First-principles data

gaseous GeH2(OMe2) (name: (dimethyl ether)dihydridogermanium) was studied in ωB97X-D3(BJ), where its distance from central Ge to ligand H equals 1.598 Å, its germanium–oxygen distance equals 2.161 Å, its angle H-Ge-H equals 92 ° and its angle between the Ge–H and Ge–O bonds equals 87 °.

The reaction O-[C4H12NSi]* + WCl5 → O-WCl4* + [C4H12NSi]Cl at a full inhibitor layer of bis(dimethylamino)dimethylsilane (bound by SiMe2(NMe2)2 + H* → SiC4H12N* + C2H7N; 1.8 per nm²) on a-Al₂O₃ with an OH site density of 7.2 sites/nm² (1.11 nm² periodic slab model) was studied in rev-vdW-DF2//r²SCAN+rVV10 (remark: not checked against measurements; one patch of a glass that a learned potential made; the slab has a lower form), where its adsorbed-product state energy with respect to the isolated reactants equals -1.04 eV and its net reaction energy with reactants and products at infinite separation equals -0.64 eV.

Li on In's site in ZnInGaO4 in R3m (with the pure elements as reservoirs) was studied in rev-vdW-DF2 with HSE06 band edges (remark: not checked against measurements), where its formation energy ΔE_f with the Fermi level at the center of the bandgap equals 2.96 eV and its preferred defect charge q with the electron chemical potential at mid-gap equals -2 e.

Within rev-vdW-DF2//r²SCAN+rVV10, the reaction Ru(EtCp)2 → C14H17Ru* + H* (by C-H scission; Ru(EtCp)2 = bis(ethylcyclopentadienyl)ruthenium) at a full inhibitor layer of ethanol (bound by EtOH → C2H5O* + ½ H2; 5.7 per nm²), less one molecule per cell, on bare Ru(0001) (1.57 nm² cell) (remark: not checked against measurements; the inhibitors move aside, over an unknown barrier) is found to have an adsorbed-product state energy with respect to the isolated reactants of 0.20 eV.

Within RPBE, diffusion of the interstitial H along the Σ13 (510)[001] symmetric tilt grain boundary in rock-salt TiN (remark: not checked against measurements) is found to have an energy change on moving the defect from bulk TiN to the boundary (negative if energetically favourable) of -2.76 eV.

Coᵢ migration in 3C-silicon carbide in #216 (path: the lowest for long-range travel, charge 0) was studied in DFT-HSE06 (remark: not checked against measurements), where its lowest principal component of the activation elastic dipole tensor, transition state minus the orientation average of the ground state (positive if the crystal expands) equals -4.2 eV, its intermediate principal value of the saddle-point elastic dipole tensor relative to the orientation-averaged ground state (positive = expansive) equals 11.5 eV and its largest eigenvalue of ΔP_ij = P_ij(saddle) − ⟨P_ij(ground state)⟩ averaged over orientations (positive for lattice expansion) equals 11.7 eV.

Within r²SCAN + a wind-force scattering model, the jump of one solute Mo atom into a neighboring Cu vacancy in Cu (copper) in #225 (2.53 Å hop along (0, 0.5, 0.5) in fractional coordinates) (remark: this method missed its lab check; not relaxed in its magnetic state) is found to have a K (= Z*_w·ρ, j ∥ jump direction, negative along the electron flow) of -629 uOhm cm.

Within PW6B95-D3(BJ)//ωB97X-D3(BJ), the gas-phase proton-transfer reaction NbBr₅ + HCl → NbBr₄Cl + HBr (remark: the same calculation in ωB97M-V missed its lab check on activation energies) is found to have an enthalpy of activation at 298 K (singlet pathway, from separated reactants) of 15.5 kJ mol⁻¹.

Within r²SCAN+rVV10, the reaction La-O + H2O → La-OH + H-O of one molecule with one La-O bond in amorphous-phase LaAlO₃ (for one 2.5 Å bond chosen for a low-energy transition state, attacked La bonded to 6 O, leaving O bonded to 1 Al and 3 La at 91°, 111° and 141° to that bond) (remark: this method missed its lab check on reaction energies; a learned potential made the glass; other bonds change too; the search is unsure in glasses with a metal; the attacked bond doesn't fully break) is found to have a ΔG_rxn (25 °C, each gas at 1 bar) of -0.86 eV, a ΔG_rxn (400 °C, each gas at 1 bar) of -0.25 eV and a ΔG_rxn (900 °C, each gas at 1 bar) of 0.52 eV.

Within HSE06 on r²SCAN+rVV10 geometries, polar Pca2₁ ZrO₂ containing Sc on 6.25% of cation sites together with compensating O-site vacancies on 1.56% of O sites (lattice-matched to the polar phase's (111) plane under -1% biaxial strain, own minimum-energy orientation, cation disorder from a single Zr₃₀Sc₂O₆₃ SQS) (remark: not checked against measurements) is found to have an energy referenced to the polar Pca21 film of -0.7 meV per formula unit.

Within detailed balance with unit sticking on optB88-vdW//rev-vdW-DF2, SiH3Br adsorbed on Si-terminated tetragonal WSi2(112) (remark: the same calculation in rev-vdW-DF2 missed its lab check on binding energies) is found to have a log₁₀ of the desorption rate coefficient in s⁻¹ at 200 °C of 11.0, a log₁₀ of the desorption rate coefficient in s⁻¹ at 300 °C of 11.7 and a log₁₀ of the desorption rate coefficient in s⁻¹ at 400 °C of 12.1.

In the lab, MoN (phase not stated) shows a formation enthalpy of -70 kJ/mol. δ3-molybdenum mononitride was studied in rev-vdW-DF2 (remark: not checked against measurements), where its formation energy per atom equals -0.57 eV per atom.

Within PBE0-D3(BJ), the gas-phase reaction [AlMe2(OiPr)]2 → 2 AlMe2(OiPr) (remark: not checked against measurements) is found to have a ΔH_diss at 298 K of 252.7 kJ mol⁻¹ and a reaction entropy at 298 K and 1 bar of 227 J/(mol K).

the aqueous equilibrium [Bi(HO2)2(H2O)4]⁺ + HO2⁻ ⇌ [Bi(HO2)2(H2O2)(OH)(H2O)] + 2 H2O (ligand, in any protonation state: peroxide) was studied in r²SCAN-D4/SMD//B3LYP-D4 with 12 explicit outer waters (remark: the same calculation in ωB97M-V/SMD missed its lab check; the method's mean absolute error on like measurements is 1.9 log units), where its log10 of the association constant at 25 °C equals 5.9.

Within r²SCAN+rVV10, one He atom in amorphous AlN (at one cell's bottleneck, in a ring of 4 Al and 4 N atoms, centred 1.69 Å from the nearest atom of the undisturbed glass, closest contact He to Al 1.80 Å, at the transition state) (remark: a learned potential made the glass; bonds of the glass change; counted from a lower form of the glass) is found to have a highest harmonic normal-mode frequency of the gas species with the glass network fixed of 980 1/cm and a 2nd highest harmonic vibrational wavenumber of the guest in the rigid glass of 620 1/cm.

The etch step CF4(g) → CF3 (on 1 Ir) + F (on 1 Ir) (CF4 breaking its C-F bond) on clean Ir(111) (in-plane supercell area: 1.02 nm2) was studied in RPBE//r²SCAN+rVV10 (remark: not checked against measurements), where its reaction barrier with respect to the adsorbed reactant equals 2.21 eV, its transition state energy with respect to the separated reactants equals 2.39 eV, its energy barrier for the back reaction equals 1.67 eV and its overall energy barrier (largest energy rise from any state to any later state) equals 2.39 eV.

the first intermediate in the aqueous cleavage of the Si-O bond of Si(OSiH3)2(OH)-OSiH3 (a cluster model of SiO2) by water (helped by H2SO4) (3 further explicit waters, etchant at 1 mol/L, its parts already together, associative path; at this point: adduct) was studied in B3LYP-D4/C-PCM, where its Si-O bond distance (bond to the leaving group) equals 1.748 Å.

An O atom (bonded to 2 In and 2 Zn; to 1 In and 2 Zn without the defect; 3.14 Å from the defect) at an O vacancy (charge +2; the missing O was bonded to 2 In and 1 Ga; nearest metals In at 2.2 Å, Ga at 2.5 Å, Zn at 3.2 Å, Zn at 3.3 Å and In at 3.3 Å) in amorphous InGaZnO_x (In/Ga/Zn molar ratio 5/1/6) was studied in HSE06 on r²SCAN geometries (remark: such values missed their lab check; a learned potential made the glass; includes a lasting rearrangement of the glass; the sign means little, as η is near 1), where its ¹⁷O QCC (C_Q) equals -3.05 MHz.

an MFM capacitor at 0 V (ferroelectric: tetragonal P4mm BaTiO₃ (001), both electrodes: Cr (001)) (16 cation planes thick, ending in TiO2 below and BaO above, bcc Cr strained to fit the film, single domain, polarized away from the top interface, reached by spontaneous reversal from the opposite polarity) was studied in LDA on r²SCAN+rVV10 geometries (remark: the same calculation in HSE06 missed its lab check; carriers spilled into the film in r2SCAN+rVV10, so barriers and fields reflect a pinned band edge, not the interface), where its n-type Schottky barrier with polarisation pointing away from the interface equals -0.52 eV, its Φ_n (P pointing toward the interface) equals 0.00 eV, its p-type Schottky barrier with polarisation pointing away from the interface equals 2.31 eV and its hole barrier Φ_h at the interface with positive bound polarization charge equals 1.78 eV.

Within LAK on r²SCAN geometries, a Ga atom (neighbours O at 1.81, 1.81, 1.84 and 1.92 Å; nearest metal Zn at 2.90 Å; 3.27 Å from the defect) at an O vacancy (charge +1; the missing O was bonded to 1 Ga and 2 Zn; nearest metals Ga at 1.6 Å, Zn at 1.6 Å, Zn at 2.5 Å, Ga at 3.3 Å and Ga at 3.3 Å) in amorphous oxide of Ga and Zn in the atomic ratio 1:1 (remark: a learned potential made the glass; this form is never the stable one in HSE06) is found to have a s-orbital spin population in the atom's PAW sphere of 0.002 electrons, an atomic p spin population (PAW sphere) of 0.003 electrons and a d-projected spin population within the atomic PAW sphere of 0.002 electrons.

the gas-phase dipolar dissociation e⁻ + Ru(CO)₄(NH₃) → Ru(CO)₃(NH₃)⁻ + CO⁺ + e⁻ was studied in ωB97M-V//ωB97X-D3(BJ) (remark: not checked against measurements), where its thermodynamic threshold energy at 0 K equals 14.81 eV.

The ligand transfer Cl* + HCOOH → HCOO* + HCl, which hands HCOO to a top Cu atom (originally bonded to 4 Cl) on CuCl2(001) (1.67 nm² cell) was studied in rev-vdW-DF2//r²SCAN+rVV10 (remark: not checked against measurements; a lower magnetic state may exist; its electronic state is in doubt), where its E_ads before reaction (negative = bound) equals -0.20 eV, its reaction energy ΔE = E(separated products) − E(separated reactants) equals 0.76 eV, its reaction energy with products still adsorbed, relative to the separated reactants equals 0.56 eV and its energy change on desorption of the gaseous product equals 0.20 eV.

a freestanding (100)-oriented tetragonal HfO₂ (P42/nmc) thin film with a thickness of 8 cation layers (indices referred to a 3.6 × 3.6 × 5.2 Å cell, 1 O adsorbed as peroxide per 37 Å² surface cell on each side) was studied in r²SCAN+rVV10 (remark: not checked against measurements; it may have no barrier to the lower form; only metastable; the k-mesh can miss a band edge), where its mean electron affinity χ of the two faces, referenced to the bulk conduction band minimum equals 1.90 eV.

Within HSE06-D3(BJ)//r²SCAN+rVV10, the etch step (*N)3Si(NH2) + HF(g) → (*N)2SiF(NH2) + *NH (HF breaking the Si-N back bond, with a neighbouring group of the surface as the proton's relay) on amorphous Si3N4 with 4.3 NH2 and 4.3 NH per nm² (at the Si that starts bonded to N at 1.73, N at 1.73, N at 1.79 and N at 1.79 Å, whose 1.79 Å bond breaks, 1.16 nm² cell) (remark: one patch of a glass that a learned potential made; one site of one small amorphous model; the surface is metastable, as it has a lower form) is found to have a calculated pre-reaction bandgap of the thin slab with surface states of 4.34 eV, a vacuum-aligned HOMO level of the starting slab of -5.17 eV and an E_LUMO (slab, before reaction, vs. vacuum) of -0.83 eV.

Within ωB97M-V/C-PCM//B3LYP-D4, the H₃PO₄-mediated splitting of the Al–O bond in the Al(OH)₂(H₂O)-OSi(OH)₃ cluster model of aluminum silicate in aqueous media (with 3 extra explicit water molecules and 1 M etchant, route where the new group first attaches to the metal) (remark: this method missed its lab check; includes the metal's uptake of water; the metal may hold too few waters; forms with a further bridge, which can be much lower, were left out) is found to have a complexation free energy at 25 °C (reactant complex minus separated reactants) of -11.1 kJ mol⁻¹, a Gibbs free energy change at 25 °C from the separated reactants to transition state 1 (Al-O bond-forming step) of 7.9 kJ mol⁻¹, a free energy of intermediate 1 (bond not yet cleaved, new ligand other than water bound to the metal) at 25 °C with respect to the separated reactants of -6.3 kJ mol⁻¹, a Gibbs free energy of TS2 (2 H transfers) relative to the separated reactants at 25 °C of -1.9 kJ mol⁻¹, a relative free energy of the bond-intact second intermediate bearing a new non-aqua ligand on the metal (25 °C, sum of isolated reactants set to zero) of -49.1 kJ mol⁻¹ and a free energy of the third transition state (2 hydrogen transfers) relative to the isolated reactants at 25 °C of 0.0 kJ mol⁻¹.

A C atom (in CO; bonded to O, and to 3 W of the surface) of the adsorbed product of the step Ru(dmbd)(CO)3 → Ru(dmbd)(CO)2* + CO* (dmbd = 2,3-dimethylbutadiene) on clean W(110) (adsorbed at an areal density of 0.88/nm²) was studied in RPBE ΔSCF on r²SCAN+rVV10 geometries (remark: not checked against measurements; the product may have lower forms), where its C 1s XPS chemical shift vs. C bonded to O and Ru in the free Ru(dmbd)(CO)₃ molecule, corrected by adding the bare surface's work function equals -3.26 eV.

Within DFT-PBEsol, a pseudomorphic Al overlayer on Rh(110) (remark: the same calculation in r2SCAN+rVV10 missed its lab check on wetting) is found to have an energy cost per film atom of growing monolayer 1 from strain-free bulk metal (negative when wetting is favoured) of -2.12 eV, a per-atom energy of added monolayer 2 with the unstrained bulk metal as zero of -0.14 eV, a per-atom energy of added monolayer 3 with the unstrained bulk metal as zero of -0.17 eV, a change in surface free energy from the first ML at 0 K, with the metal chemical potential set to the bulk metal of -3.36 J/m^2, an average energy per atom to desorb the whole first monolayer as free atoms of 5.93 eV and an energy per atom to bury the first monolayer beneath the top substrate layer of 0.23 eV.

Within DFT-r2SCAN, Y,Ta-codoped polar orthorhombic Hf₀.₅Zr₀.₅O₂ (Pca2₁) with 3.12% Y and 3.12% Ta on the cation sites (at zero stress, one Hf₁₅Zr₁₅YTaO₆₄ SQS realization, spatially uniform switching, roles of polar and spacer layers exchanged) (remark: the same calculation in r2SCAN+rVV10 missed its lab check; another path to the same state is lower; real films switch at far lower fields) is found to have an E_c (intrinsic, max. path slope, forward) of 11.8 MV/cm and an intrinsic coercive field from the maximum slope of the switching path, backward of 12.7 MV/cm.

Within DFT-r2SCAN, a stack of SiO2 on the polar faces of Al0.25Ga0.75N (interface 1, the metal face, (0001), of Al0.25Ga0.75N against SiO2) (remark: one small model of the interface; the same calculation in HSE06 missed its lab check) is found to have a valence band offset, E_VBM(Al₀.₂₅Ga₀.₇₅N) − E_VBM(a-SiO₂) of 0.74 eV and a CB offset for electrons in Al₀.₂₅Ga₀.₇₅N at the barrier of amorphous SiO₂, E_C(a-SiO₂) − E_C(Al₀.₂₅Ga₀.₇₅N) of 2.73 eV.

An O atom (in C5H10O2; bonded to H and C; accepting an H bond from O) of reacted tBuCOOH (turned into C6H13O2 (with CH3 from the slab, on Si)) on α-cristobalite SiO₂(101) with OSiMe3 and OH coverages of 2.4 and 2.4 nm⁻² (adsorbed at an areal density of 0.61/nm²) was studied in PBEsol ΔSCF on r²SCAN+rVV10 geometries (remark: its lab check passed, but had no case like this; one of several forms of this termination; other products may be lower), where its oxygen 1s ionisation energy referred to the adsorbate-free surface's vacuum level after calibration against a single measured line equals 537.95 eV and its ΔE_B(O 1s) relative to the substrate line equals 0.73 eV.

the aqueous cleavage of the W-O bond of WO2(OH)-OWO2OH (a cluster model of WO3) by Cl⁻ (3 further explicit waters, etchant at 1 mol/L, a path on which the metal first binds the new group) was studied in LC-ωPBE-D3(BJ)/SMD//B3LYP-D4 (remark: this method missed its lab check; includes the metal's uptake of water; the metal may hold too few waters; forms with a further bridge, which can be much lower, were left out), where its complexation free energy at 25 °C (reactant complex minus separated reactants) equals -17.0 kJ mol⁻¹, its Gibbs free energy change at 25 °C from the separated reactants to transition state 1 (W-Cl bond-forming step) equals 1.6 kJ mol⁻¹, its free energy of intermediate 1 (bond not yet cleaved, new ligand other than water bound to the metal) at 25 °C with respect to the separated reactants equals -37.3 kJ mol⁻¹, its ΔG(separated reactants → TS2) at 25 °C (H transfer) equals -6.4 kJ mol⁻¹, its relative free energy of the bond-intact second intermediate bearing a new non-aqua ligand on the metal (25 °C, sum of isolated reactants set to zero) equals -5.5 kJ mol⁻¹ and its Gibbs free energy change from the isolated reactants to transition state 3 (tungsten–oxygen bond scission) at 25 °C equals 5.1 kJ mol⁻¹.

An O atom (bonded to 1 In and 3 Zn; 2.84 Å from the defect) at an O vacancy holding one H (charge -1; as H on metal; the missing O was bonded to 2 In and 1 Zn; nearest metals Zn at 1.8 Å, In at 2.1 Å, In at 2.3 Å, In at 3.3 Å and In at 3.4 Å) in amorphous InGaZnO_x (In/Ga/Zn molar ratio 2/1/3) was studied in HSE06 on r²SCAN geometries (remark: such values missed their lab check; a learned potential made the glass; metals trap two of the electrons, and in HSE06 such forms are almost never as stable as charge +1; includes a lasting rearrangement of the glass), where its ¹⁷O QCC (C_Q) equals -2.09 MHz.